At the LAK on r²SCAN geometries level, an O atom (bonded to 2 In and 1 Ga; 2.99 Å from the defect) at an O vacancy holding one H (charge +1; as H on metal; the missing O was bonded to 1 Ga and 2 Zn; nearest metals Ga at 1.6 Å, Zn at 2.0 Å, Zn at 2.1 Å, Zn at 3.4 Å and Ga at 3.6 Å) in a-InGaZnO₄ (low density, 5.24 g/cc) (remark: such values missed their lab check; a learned potential made the glass) shows an oxygen-17 quadrupolar coupling C_Q of 4.41 MHz.